DFT results

We ran r²SCAN on an interstitial phosphorus atom (P<sub>i</sub>) in Ni<sub>5</sub>B<sub>2</sub> (C2/c) and found that its ΔM<sub>tot</sub> of the cell on adding one P atom is 0.00 μ_B.
We ran r²SCAN on interstitial P in V5SiC2 (I4/mcm) and found that its ΔM<sub>tot</sub> of the cell on adding one P atom is 0.00 μ_B.
When an interstitial phosphorus atom (P<sub>i</sub>) in Ni<sub>5</sub>Ge<sub>2</sub> (P6<sub>3</sub>cm) is calculated with r²SCAN, the ΔM<sub>tot</sub> of the cell on adding one P atom is 0.00 μ_B.
We ran r²SCAN on an interstitial phosphorus atom (P<sub>i</sub>) in Co<sub>2</sub>AlSi<sub>2</sub> (P-3m1) and found that its ΔM<sub>tot</sub> of the cell on adding one P atom is 0.00 μ_B.